Computed values

crystal  symmetry  system  theory  remark  calculated band gap [eV]  experiment
InGa4Sb5  Imm2  -  GW (G0W0@r2SCAN)  -  0.73  -
Mg4ZnNi3O8  P-6m2  -  DFT (PBEsol)  -  0.00  -
Ir2O2F3  -  (001) film, about 11 Å thick (on the ordered crystal's own axes), with Br for the outermost F  HSE06 hybrid DFT  doubtful  0.81  -
CoSnF6  R-3  -  DFT (PBEsol)  -  0.47  -
tetragonal AgMgBa  P4/nmm, #129  -  HSE12s  -  0.00  -
orthorhombic TaTi3(100) slab  Imm2, #44  7.0 Å film  HSE06 hybrid DFT  -  0.00  bulk TaTi3 (phase not stated): band gap = 0 eV (a metal, no gap)
hexagonal InZnMg(11-20) slab  P-6m2, #187  13.9 Å film  HSE06 hybrid DFT  -  0.00  -
monoclinic ordered Cd0.125Hg0.125Zn0.75Te  Cm, #8  -  HSEsol  -  1.40  -
OsAl  -  (110) film, about 11 Å thick  HSE06 hybrid DFT  -  0.00  -
YbPb3  -  (111) film, about 8 Å thick, with In for the outermost Pb  HSE06 hybrid DFT  -  0.00  -
monoclinic Ta5Ti(100) slab  P21/m, #11  10.7 Å film  N12  -  0.00  -
orthorhombic Co4IrRu  Amm2, #38  -  HSE06 hybrid DFT  -  0.00  -
monoclinic Pd6Pt2Nb  C2/m, #12  -  HISS  -  0.00  -
tetragonal Pt5Fe(101) slab  P4/mmm, #123  8.0 Å film  HSE06 hybrid DFT  -  0.00  -
tetragonal AlNi2Hf2Sb  I-42d, #122  -  HSE06 hybrid DFT  -  0.65  -
cubic cadmium polonide (CdPo)  F-43m, #216  (110) surface plane, 7.1 Å film  r2SCAN meta-GGA  -  1.24  -